First-principles data

compound & space group & case & functional & work function φ [eV] \\
\hline
HfTa2Ge2Si4(001) slab & C222 & 20.1 Å thick film & DFT-PBEsol & 4.32 \\
ordered Mo0.25W0.75Te2 & - & freestanding sheet & rSCAN & 4.61 \\